Simulation summary

According to r²SCAN's bands fitted to HSE06's (with spin-orbit coupling), silver gallium telluride (AgGaTe2) (I-42d) (temperature: 900, bands: hse06, doping: 19) has a band gap (+) or band overlap (−) of the band structure used, in HSE06 with SOC of 0.99 eV.
At the r²SCAN's bands fitted to HSE06's (with spin-orbit coupling) level, ordered Bi2Te1.5S1.5 (R3m) (temperature: 600, bands: hse06, doping: 20) shows a band gap (+) or band overlap (−) of the band structure used, in HSE06 with SOC of 0.06 eV.
According to r²SCAN's bands fitted to HSE06's (with spin-orbit coupling), ordered In0.25Ga0.75Te (P63mc) (temperature: 600, bands: hse06, doping: 19) has a band gap (+) or band overlap (−) of the band structure used, in HSE06 with SOC of 0.79 eV.
At the r²SCAN's bands fitted to HSE06's (with spin-orbit coupling) level, InScSe2 (R-3m) (temperature: 600, bands: hse06, doping: 19) shows a band gap (+) or band overlap (−) of the band structure used, in HSE06 with SOC of 0.44 eV.
At the r²SCAN's bands fitted to HSE06's (with spin-orbit coupling) level, ZnAg2GeTe4 (I-4) (temperature: 300, bands: hse06, doping: 19) shows a band gap (+) or band overlap (−) of the band structure used, in HSE06 with SOC of 0.86 eV.
According to r²SCAN's bands fitted to HSE06's (with spin-orbit coupling), Na2PdO2 (Immm) (temperature: 600, bands: hse06, doping: 19) has a band gap (+) or band overlap (−) of the band structure used, in HSE06 with SOC of 3.24 eV.
According to r²SCAN's bands fitted to HSE06's (with spin-orbit coupling), RhSnS (P21/c) (temperature: 600, bands: hse06, doping: 19) has a band gap (+) or band overlap (−) of the band structure used, in HSE06 with SOC of 0.54 eV.
At the r²SCAN's bands fitted to HSE06's (with spin-orbit coupling) level, CdMg5S6 (P31m) (temperature: 600, bands: hse06, doping: 21) shows a band gap (+) or band overlap (−) of the band structure used, in HSE06 with SOC of 4.05 eV.
According to r²SCAN's bands fitted to HSE06's (with spin-orbit coupling), Be2CdSe3 (Cmc21) (temperature: 900, bands: hse06, doping: 20) has a band gap (+) or band overlap (−) of the band structure used, in HSE06 with SOC of 3.29 eV.
At the r²SCAN's bands fitted to HSE06's (with spin-orbit coupling) level, Th3PN3 (R3m) (temperature: 600, bands: hse06, doping: 19) shows a band gap (+) or band overlap (−) of the band structure used, in HSE06 with SOC of 1.91 eV.
According to r²SCAN's bands fitted to HSE06's (with spin-orbit coupling), ilmenite-type CuVO3 (R-3) (temperature: 900, bands: hse06, doping: 19) has a band gap (+) or band overlap (−) of the band structure used, in HSE06 with SOC of 1.43 eV.
At the r²SCAN's bands fitted to HSE06's (with spin-orbit coupling) level, CuGePS (R3m) (temperature: 600, bands: hse06, doping: 19) shows a band gap (+) or band overlap (−) of the band structure used, in HSE06 with SOC of 0.63 eV.
According to r²SCAN's bands fitted to HSE06's (with spin-orbit coupling), La3Au3Sb4 (I-43d) (temperature: 900, bands: hse06, doping: 19) has a band gap (+) or band overlap (−) of the band structure used, in HSE06 with SOC of 0.77 eV.
At the r²SCAN's bands fitted to HSE06's (with spin-orbit coupling) level, stannite-type CdCu2SiTe4 (temperature: 600, bands: hse06, doping: 19) shows a band gap (+) or band overlap (−) of the band structure used, in HSE06 with SOC of 1.09 eV.
At the r²SCAN's bands fitted to HSE06's (with spin-orbit coupling) level, Ga2GeSe (I-42d) (temperature: 600, bands: hse06, doping: 20) shows a band gap (+) or band overlap (−) of the band structure used, in HSE06 with SOC of 1.22 eV.
According to r²SCAN's bands fitted to HSE06's (with spin-orbit coupling), InSbSe4 (P2/m) (temperature: 900, bands: hse06, doping: 20) has a band gap (+) or band overlap (−) of the band structure used, in HSE06 with SOC of 0.11 eV.
At the r²SCAN's bands fitted to HSE06's (with spin-orbit coupling) level, ordered CuIn0.5Ga0.5Se0.5S1.5 (P1) (temperature: 600, bands: hse06, doping: 19) shows a band gap (+) or band overlap (−) of the band structure used, in HSE06 with SOC of 1.50 eV.
At the r²SCAN's bands fitted to HSE06's (with spin-orbit coupling) level, zinc cyanamide (ZnCN2) (I-42d) (temperature: 600, bands: hse06, doping: 19) shows a band gap (+) or band overlap (−) of the band structure used, in HSE06 with SOC of 4.93 eV.
According to r²SCAN's bands fitted to HSE06's (with spin-orbit coupling), Ge8Se7S (P-1) (temperature: 600, bands: hse06, doping: 19) has a band gap (+) or band overlap (−) of the band structure used, in HSE06 with SOC of 1.39 eV.
According to r²SCAN's bands fitted to HSE06's (with spin-orbit coupling), Ti8O13 (R-3) (temperature: 300, bands: hse06, doping: 19) has a band gap (+) or band overlap (−) of the band structure used, in HSE06 with SOC of 0.51 eV.
At the r²SCAN's bands fitted to HSE06's (with spin-orbit coupling) level, chalcopyrite ZnSiAs2 (I-42d) (temperature: 600, bands: hse06, doping: 20) shows a band gap (+) or band overlap (−) of the band structure used, in HSE06 with SOC of 1.68 eV.
According to r²SCAN's bands fitted to HSE06's (with spin-orbit coupling), Ga4GeSb2Se (I-42m) (temperature: 600, bands: hse06, doping: 19) has a band gap (+) or band overlap (−) of the band structure used, in HSE06 with SOC of 0.51 eV.
According to r²SCAN's bands fitted to HSE06's (with spin-orbit coupling), Al2MgGeN4 (Pmn21) (temperature: 300, bands: hse06, doping: 19) has a band gap (+) or band overlap (−) of the band structure used, in HSE06 with SOC of 4.84 eV.
According to r²SCAN's bands fitted to HSE06's (with spin-orbit coupling), ordered ZnTe0.8S0.2 (Imm2) (temperature: 900, bands: hse06, doping: 19) has a band gap (+) or band overlap (−) of the band structure used, in HSE06 with SOC of 1.81 eV.
According to r²SCAN's bands fitted to HSE06's (with spin-orbit coupling), RhSbTe (P213) (temperature: 600, bands: hse06, doping: 19) has a band gap (+) or band overlap (−) of the band structure used, in HSE06 with SOC of 0.72 eV.
At the r²SCAN's bands fitted to HSE06's (with spin-orbit coupling) level, ZnBa2Sb2 (Ibam) (temperature: 600, bands: hse06, doping: 19) shows a band gap (+) or band overlap (−) of the band structure used, in HSE06 with SOC of 0.59 eV.
At the r²SCAN's bands fitted to HSE06's (with spin-orbit coupling) level, germanium monotelluride (GeTe) (Pnma) (temperature: 900, bands: hse06, doping: 20) shows a band gap (+) or band overlap (−) of the band structure used, in HSE06 with SOC of 0.57 eV.
At the r²SCAN's bands fitted to HSE06's (with spin-orbit coupling) level, CeBa3Se7 (Imm2) (temperature: 300, bands: hse06, doping: 19) shows a band gap (+) or band overlap (−) of the band structure used, in HSE06 with SOC of 1.58 eV.
At the r²SCAN's bands fitted to HSE06's (with spin-orbit coupling) level, AlZnAsS (R3m) (temperature: 900, bands: hse06, doping: 20) shows a band gap (+) or band overlap (−) of the band structure used, in HSE06 with SOC of 2.17 eV.
According to r²SCAN's bands fitted to HSE06's (with spin-orbit coupling), Sb2TeSe2 (R-3m) (temperature: 300, bands: hse06, doping: 19) has a band gap (+) or band overlap (−) of the band structure used, in HSE06 with SOC of 0.51 eV.
According to r²SCAN's bands fitted to HSE06's (with spin-orbit coupling), wurtz-stannite SnCdAg2S4 (temperature: 600, bands: hse06, doping: 19) has a band gap (+) or band overlap (−) of the band structure used, in HSE06 with SOC of 1.41 eV.
According to r²SCAN's bands fitted to HSE06's (with spin-orbit coupling), wurtz-stannite HgCu2SiS4 (temperature: 600, bands: hse06, doping: 19) has a band gap (+) or band overlap (−) of the band structure used, in HSE06 with SOC of 1.64 eV.